Formula & Space group & Case & Method & Remark & Result \\
\hline
Rh7Sn & Fm-3m & - & BEEF-vdW & - & density of states within about 0.4 eV of the Fermi level 1.140 states/eV per atom \\
D019 Ti3In & - & Bi incorporated on the Ti sublattice (Bi_Ti), 1 in 18 & DFT (PBEsol) & doubtful: the average over energy may be far from the value at the Fermi level itself, and can even change the other way & density of states within about 0.4 eV of the Fermi level 1.231 states/eV per atom \\
VW2B2 & P4/mbm & neutral H interstitial, 30-atom cell & SG4 & - & density of states within about 0.4 eV of the Fermi level 0.464 states/eV per atom \\
In6 N1 P1 Sb4 & Pmm2, No. 25 & Sn incorporated on the Sb sublattice (Sn_Sb) (site 1 of 2), 1 in 8 & SOGGA & - & density of states within about 0.4 eV of the Fermi level 0.196 states/eV per atom \\
MgPd2As & Pnma & neutral Mg-on-As antisite, 32-atom cell & r2SCAN meta-GGA & - & density of states within about 0.4 eV of the Fermi level 0.325 states/eV per atom \\
Co5 Fe2 Si1 & Pbam, No. 55 & - & r²SCAN+rVV10 & - & density of states within about 0.4 eV of the Fermi level 0.602 states/eV per atom; spin polarisation near the Fermi level -39.84 %; largest spin moment on one atom 3.002 μB \\
tetragonal yttrium dicarbide & - & Ba incorporated on the Y sublattice (Ba_Y), 1 in 8 & BEEF-vdW & - & density of states within about 0.4 eV of the Fermi level 0.271 states/eV per atom \\
Pd1 Pt1 Sn1 & P-62m, No. 189 & Bi incorporated on the Sn sublattice (Bi_Sn) (next to 6 Pd and 3 Pt), 1 in 9 & DFT (PBEsol) & - & density of states within about 0.4 eV of the Fermi level 0.273 states/eV per atom \\
As2 La1 Mg1 Ni2 & C2/m, No. 12 & - & r2SCAN meta-GGA & - & density of states within about 0.4 eV of the Fermi level 0.448 states/eV per atom \\
Al1 Nb2 Ru6 Ti3 & Pmm2, No. 25 & - & r2SCAN meta-GGA & doubtful: the average over energy may be far from the value at the Fermi level itself, and can even change the other way & density of states within about 0.4 eV of the Fermi level 0.449 states/eV per atom \\
1T-tantalum disulphide & - & Pt incorporated on the Ta sublattice (Pt_Ta), 1 in 9 & r²SCAN+rVV10 & - & density of states within about 0.4 eV of the Fermi level 0.437 states/eV per atom \\
Ge4 Pd1 Pt3 Zr4 & Pm, No. 6 & - & DFT (PBEsol) & - & density of states within about 0.4 eV of the Fermi level 0.292 states/eV per atom; energy of mixing from ZrPtGe and ZrPdGe in the Pnma structure -2.672 meV/atom \\